DFT results

When F$_6$MgV (No. 8) is calculated with HSE06, the theoretical density is 2.798 g/cc, the average nearest-neighbor distance ⟨d$_{NN}$⟩ is 1.823 Å, the lattice parameter a is 17.94 Å, the lattice parameter b is 5.501 Å, the c is 7.499 Å and the β (conventional cell) is 114.4 deg.
When As$_4$Hf$_3$O$_2$Zr (No. 38) is calculated with r²SCAN, the theoretical density is 5.763 g/cc, the average nearest-neighbor distance ⟨d$_{NN}$⟩ is 2.203 Å, the lattice parameter a is 7.221 Å, the lattice parameter b is 7.223 Å, the c is 10.59 Å and the mean As-site bond distance (CN = 4) is 2.659 Å.
When Cd$_3$Se$_4$Sn (No. 13) is calculated with r²SCAN, the theoretical density is 6.662 g/cc, the average nearest-neighbor distance ⟨d$_{NN}$⟩ is 2.828 Å, the lattice parameter a is 7.048 Å, the lattice parameter b is 8.178 Å, the c is 7.063 Å and the β (conventional cell) is 109.1 deg.
When AgCu$_2$GaTe$_4$ (No. 121) is calculated with r²SCAN, the theoretical density is 6.147 g/cc, the average nearest-neighbor distance ⟨d$_{NN}$⟩ is 2.585 Å, the lattice parameter a is 6.099 Å, the c is 11.84 Å and the mean Cu-site bond distance (CN = 4) is 2.553 Å.
When Ag$_8$Co (No. 139) is calculated with PBEsol (remark: not the ground state), the theoretical density is 10.58 g/cc, the average nearest-neighbor distance ⟨d$_{NN}$⟩ is 2.779 Å, the lattice parameter a is 8.484 Å, the c is 4.020 Å and the mean Co-site bond distance (CN = 12) is 2.799 Å.
We ran r²SCAN on Cd$_3$Ga$_3$O$_{14}$SbSi$_2$ (No. 150) and found that its theoretical density is 5.652 g/cc, its average nearest-neighbor distance ⟨d$_{NN}$⟩ is 1.813 Å, its lattice parameter a is 8.057 Å, its c is 4.955 Å and its mean Cd-site bond distance (CN = 8) is 2.547 Å.
When Ag$_2$AuCa$_2$Ni$_7$ (No. 6) is calculated with r²SCAN, the theoretical density is 8.609 g/cc, the average nearest-neighbor distance ⟨d$_{NN}$⟩ is 2.563 Å, the lattice parameter a is 5.040 Å, the lattice parameter b is 4.929 Å, the c is 7.018 Å and the β (conventional cell) is 91.03 deg.
When Ag2SrCaMg2Si2N6 (C2) is calculated with HSE06, the theoretical density is 4.943 g/cc, the average nearest-neighbor distance ⟨d$_{NN}$⟩ is 1.982 Å, the lattice parameter a is 5.766 Å, the lattice parameter b is 9.823 Å, the c is 6.398 Å and the β (conventional cell) is 99.33 deg.
We ran PBEsol on GaIrTe$_8$V$_3$ (No. 160) and found that its theoretical density is 7.734 g/cc, its average nearest-neighbor distance ⟨d$_{NN}$⟩ is 2.583 Å, its lattice parameter a is 7.584 Å, its c is 18.57 Å and its mean Ir-site bond distance (CN = 6) is 2.718 Å.
We ran HSE06 on AsCaNa (No. 216) and found that its theoretical density is 2.752 g/cc, its average nearest-neighbor distance ⟨d$_{NN}$⟩ is 3.002 Å, its lattice parameter a is 6.932 Å and its mean As-site bond distance (CN = 8) is 3.002 Å.
When copper(II) aluminate spinel ([001] axis strained uniaxially by +0.5%) is calculated with r²SCAN, the theoretical density is 4.595 g/cc, the average nearest-neighbor distance ⟨d$_{NN}$⟩ is 1.909 Å, the minimum distance from Al to its nearest neighbors is 1.903 Å, the maximum distance from Al to its first-shell neighbors is 1.909 Å and the mean transverse strain ε$_{trans}$ is -0.356 %. Measurements on unstrained CuAl2O4 (spinel, Fd-3m) find a density of 4.55 g/cm³ (X-ray density).
We ran PBEsol on ClGdO$_4$Sb$_2$ (No. 123) and found that its theoretical density is 6.727 g/cc, its average nearest-neighbor distance ⟨d$_{NN}$⟩ is 2.321 Å, its lattice parameter a is 3.777 Å, its c is 8.654 Å and its mean Gd-site bond distance (CN = 8) is 2.369 Å.
When Mn$_3$SiU$_2$ (No. 194) is calculated with PBEsol (remark: doubtful), the theoretical density is 13.07 g/cc, the average nearest-neighbor distance ⟨d$_{NN}$⟩ is 2.505 Å, the lattice parameter a is 5.053 Å, the c is 7.688 Å and the mean Mn-site bond distance (CN = 12) is 2.681 Å.
We ran r2SCAN+D3(BJ) on Nb$_2$Sn$_3$Te$_{10}$ (No. 12) and found that its theoretical density is 6.571 g/cc, its average nearest-neighbor distance ⟨d$_{NN}$⟩ is 2.844 Å, its lattice parameter a is 37.11 Å, its lattice parameter b is 3.829 Å, its c is 6.471 Å and its β (conventional cell) is 92.44 deg.
When Mo$_2$Se$_8$Zr (No. 164) is calculated with r2SCAN+D3(BJ), the theoretical density is 4.845 g/cc, the average nearest-neighbor distance ⟨d$_{NN}$⟩ is 2.325 Å, the lattice parameter a is 7.571 Å, the c is 6.318 Å and the average first-shell bond length around the Se site is 2.307 Å.
When Ag$_2$GaMnSe$_4$ (No. 40) is calculated with PBEsol, the theoretical density is 5.630 g/cc, the average nearest-neighbor distance ⟨d$_{NN}$⟩ is 2.451 Å, the lattice parameter a is 8.238 Å, the lattice parameter b is 8.207 Å and the c is 11.45 Å.